Simulation summary

Crystal  Space group  System  Functional  Surface energy [J/m²]
SrNiSi2  R-3m  (10-10) surface, 6.7 Å film  r2SCAN  1.30